Computed values

| formula | method | result |
|---|---|---|
| BiVO4 (010) (C2/c)/Ga2O3 (01-12) (R-3c) interface | r2SCAN+rVV10 with HSE06 band edges | ΔEv (BiVO4 relative to Ga2O3) 0.738 eV; ΔEc (BiVO4 relative to Ga2O3) -0.758 eV |
| InF3 (01-12) (R-3c)/Ga2AsP (100) (P-4m2) [zincblende (110)] interface | r2SCAN+rVV10 with HSE06 band edges | ΔEv (InF3 relative to Ga2AsP) -5.17 eV; ΔEc (InF3 relative to Ga2AsP) -0.497 eV |